Simulation summary

We ran RPBE on rescaled r2SCAN geometries on an additional O atom in a-TiB2 (single-cell result, most stable binding site, local environment Ti 1.96, 1.98, 1.99, 2.11, 2.11 Å, without zero-point energy) (remark: not checked against measurements; the glass itself settled at a site, which makes this unsure; a most stable site has a host atom moved to another place, and a lower one may have been missed; a learned potential made the glass) and found that its solution energy E_sol at the lowest-energy site (per atom, referenced to triplet O2 gas) is -3.38 eV.